DFT results

| compound | space group | system | method | remark | result |
|---|---|---|---|---|---|
| atomic H adsorbed on Mo(110) precovered with 2.3 acac per nm² | - | 1.75 nm² cell, acac: acetylacetonate | r2SCAN+rVV10//rev-vdW-DF2 | the same calculation in rev-vdW-DF2 missed its lab check on clean surfaces; the layer has a lower arrangement that the search missed; the clean surface's cell may differ in width | coverage-induced change in adsorption energy from the clean surface (positive if weaker) -0.07 eV |
| (2×1) Ge(100) with one fluorine atom chemisorbed on each atom of the surface dimers | - | etch step (*Ge)GeF3 + HCl(g) → *GeH + GeClF3(g) (HCl breaking the last Ge-Ge back bond; once the site has reacted with 2 F2), simulation box with 1.28 nm² in-plane area | rev-vdW-DF2//r2SCAN+rVV10 | not checked against measurements | ΔE_ads prior to reaction (< 0 when bound) -0.36 eV; rxn energy (sep. reactants → sep. products, best site found) 0.24 eV |
| dinickel silicide (Ni2Si) | No. 62 | vacancy-assisted palladium migration, Ni sublattice, paired with V_Ni, lattice parameters b < a < c | PBEsol on r2SCAN geometries | not checked against measurements | binding energy of the solute–vacancy pair (positive values mean binding) 0.11 eV |
| amorphous GeS2 | - | reaction S-S + CH3OH → S-OCH3 + H-S of one molecule with one S-S bond, at one 2.05 Å bond picked as typical, with the attacked S bonded to 1 S and 1 Ge, and the leaving S to 1 S and 1 Ge at an angle of 93° to the bond | rev-vdW-DF2 on r2SCAN+rVV10 geometries | barely checked against measurements; a learned potential made the glass; probably about 0.2 eV too low, to judge by coupled cluster on molecules; the highest of 2 saddles | E(TS) − E(free molecule) − E(empty glass) 1.88 eV; activation energy Ea from the lowest-energy pre-reaction state at the bond 2.15 eV |
| H2O* dissociation to OH* + H* on Cl/Rh(211) with 5.6 Cl atoms/nm² | - | slab area 1.07 × 10⁻¹⁴ cm² per cell | harmonic transition-state theory on r2SCAN+rVV10//rev-vdW-DF2 | the same calculation in rev-vdW-DF2 missed its lab check on clean surfaces' barriers; the slab's lower magnetic state isn't used | log10(kf/s⁻¹) at 200 °C 1.7; log10(kf/s⁻¹) at 300 °C 3.7; log10(kf/s⁻¹) at 400 °C 5.0; log10 of the site-normalized backward rate constant in s⁻¹ at unit coverages, 300 °C 6.9; log₁₀ of the reaction probability per gas-surface collision at 300 °C, without blocking by the layer -4.6 |
| gallium antimonide (GaSb) | - | scandium dopant on a gallium site (Sc_Ga) | DFT-HSE06 | - | sole stable charge state 0.00 e |
| amorphous In-Ga oxide (In:Ga = 1:5) | - | O atom (bonded to 3 Ga; 3.68 Å from the defect) at interstitial H (charge -1; as a hydroxyl; nearest metals Ga at 2.5 Å, Ga at 2.6 Å, Ga at 2.8 Å, Ga at 3.0 Å and Ga at 3.2 Å) | HSE06 on r2SCAN geometries | such values missed their lab check; a learned potential made the glass; metals trap two of the electrons, and in HSE06 such forms are almost never as stable as charge +1; includes a lasting rearrangement of the glass | nuclear quadrupole coupling constant C_Q of ¹⁷O 4.93 MHz |
| gas-phase addition pathway from WOF4 + HCOOH to W(HCOO)(OH)F4 | - | - | r2SCAN-D4//ωB97X-D3(BJ) | not checked against measurements; a species has a lower isomer | molar reaction enthalpy ΔrH at T = 298 K -5.6 kJ/mol |